Q: What does RPBE give for three-coordinated Si defect (2 × N, 1 × O neighbors) near the interface of Si(001) with Si4O5N2 (1.9 Å into the amorphous Si4O5N2 from interface 1, total charge 0, reaction: Si-Cl + H2O → Si-OH + HCl) (remark: one path at one site in one model; not checked against measurements)?
A: The reaction energy (final less initial state) is -0.20 eV.

Q: What does HISS give for an O dangling bond with three Hf back bonds close to the interface of amorphous HfO2 on monolayer MoS2 (1.4 Å into the amorphous HfO2 from interface 2, total charge 0, reaction: O-H + H′2 → O-H′ + HH′) (remark: one path at one site in one model; not checked against measurements)?
A: The reaction energy (final less initial state) is 0.00 eV.